Simulation summary

When a Si atom (bonded to 3 C at 1.82 to 1.83 Å; 2.1 Å from the defect's centre; 6.1 Å into the 4H-SiC from the interface at the C face (000-1) of 4H-SiC) at a C vacancy (charge +2; 6.4 Å into the 4H-SiC from the interface at the Si face (0001) of 4H-SiC) in a stack of SiO2 on the (0001) and (000-1) surfaces of 4H-SiC is calculated with HSE (remark: one small model of the interface), the ground-state IAO charge of Si is 1.01 e. When a Si atom (bonded to 2 O at 1.61 to 1.64 Å, 1 N at 1.70 Å and 1 Si at 2.42 Å; 1.3 Å from the defect's centre; 0.1 Å into the amorphous Si3N4 from the interface) at an O vacancy (charge -1; spin moment 1 μB; 0.3 Å into the amorphous Si3N4 from the interface) in a stack of SiO2/Si3N4 interface is calculated with HSE (remark: one small model of the interface; the carrier is trapped on other atoms nearby), the ground-state IAO charge of Si is 1.35 e. When a Si atom (bonded to 3 O at 1.58 to 1.62 Å and 1 Cl at 2.01 Å; bonded to the added Cl; 4.2 Å into the amorphous SiO2 from the interface) at a Si dangling bond (backed by three O) with added Cl (charge 0; 4.6 Å into the amorphous SiO2 from the interface) in a stack of SiO2/Si(110) is calculated with HSE (remark: one small model of the interface), the ground-state IAO charge of Si is 1.68 e. We ran HSE on a Si atom (bonded to 2 N at 1.79 to 1.82 Å, 1 Si at 2.33 Å and 1 Ga at 2.40 Å; 1.1 Å from the defect's centre; 1.6 Å into the amorphous Si3N4 from the interface at the metal face (0001) of Al0.25Ga0.75N) at an N vacancy (charge -1; 1.2 Å into the amorphous Si3N4 from the interface at the metal face (0001) of Al0.25Ga0.75N) in a stack of Si3N4 on the polar faces of Al0.25Ga0.75N (remark: one small model of the interface) and found that its ground-state IAO charge of Si is 0.67 e. When a Si atom (bonded to 3 Si at 2.31 to 2.36 Å and 1 Sb at 2.62 Å; bonded to the added Sb; 2.0 Å into the Si from the interface) at a Si dangling bond (backed by two Si and one O) with Sb in place of the Si (charge 0; 0.1 Å into the Si from the interface) in a stack of HfO2 on Si(001) is calculated with HSE (remark: one small model of the interface), the ground-state IAO charge of Si is -0.13 e. When a Si atom (bonded to 2 O at 1.59 to 1.62 Å, 1 Ge at 2.37 Å and 1 Si at 2.37 Å; bonded to the added O; 0.4 Å into the Si0.75Ge0.25 from the Si0.75Ge0.25/SiO2 interface at the channel's upper face) at a Si dangling bond (backed by one Ge, one O and one Si) with added O (charge -1; 0.3 Å into the amorphous SiO2 from the Si0.75Ge0.25/SiO2 interface at the channel's upper face) in a stack of HfO2/SiO2 on Si0.75Ge0.25(001) pseudomorphically strained to Si is calculated with HSE (remark: one small model of the interface; the alloy is an ordered stand-in), the ground-state IAO charge of Si is 1.12 e. When a Si atom (bonded to 1 N at 1.63 Å, 1 H at 1.83 Å and 2 Si at 2.41 to 2.48 Å; bonded to the added H; 0.6 Å into the Si from the interface) at interstitial H (charge +1; 2.2 Å into the Si from the interface) in a stack of Si3N4/Si(001) is calculated with HSE (remark: one small model of the interface), the ground-state IAO charge of Si is 0.62 e. We ran HSE on a Si atom (bonded to 4 O at 1.56 to 1.69 Å; 2.9 Å from the defect's centre; 1.0 Å into the amorphous SiO2 from the interface) at an O vacancy with added Cl (charge +1; 0.1 Å into the amorphous SiO2 from the interface) in a stack of orthorhombic Hf0.5Zr0.5O2(100) on amorphous SiO2 (remark: one small model of the interface; the alloy is an ordered stand-in) and found that its ground-state IAO charge of Si is 1.75 e. We ran HSE on a Si atom (bonded to 4 O at 1.60 to 1.62 Å; 3.4 Å from the defect's centre; 4.1 Å into the amorphous SiO2 from the interface) at interstitial H (charge +1; 3.3 Å into the amorphous SiO2 from the interface) in a stack of a-Al2O3/a-SiO2 stack (remark: one small model of the interface) and found that its ground-state IAO charge of Si is 1.85 e.